{"formula": "monoclinic Bi2AlGaO6", "sg": "Cm, no. 8", "xc": "r2SCAN", "remark": "doubtful: the cell and its end members may not have kept one structure", "excess enthalpy over a mechanical mixture of Cm BiGaO3 and Cm BiAlO3 [meV/atom]": 3.327}